Calculations on MgBaO$_{2}$ in Cmcm, no. 63 with r²SCAN yield a gap slope with pressure of 7.2 meV/GPa, a theoretical gap slope with log volume of -0.68 eV, a theoretical least direct gap slope with log volume of 0.29 eV and a hydrostatic bulk modulus of 94.1 GPa.